r2SCAN+rVV10 with HSE06 band edges gives the point defect V$_{\mathrm{Nb}}$ in Nb$_{2}$Se$_{9}$ [P$\bar{1}$, #2] (Wyckoff position 2i (0.41, 0.4, 0.36), at the chemical potential limit that most favours the defect) (remark: further charges may be stable) a formation energy with Fermi level at valence band top (charge 0) of 1.47 eV, a formation energy with Fermi level at valence band top (charge -1) of 2.17 eV, a formation energy with Fermi level at valence band top (charge -2) of 3.56 eV and a formation energy with Fermi level at valence band top (charge -3) of 4.36 eV.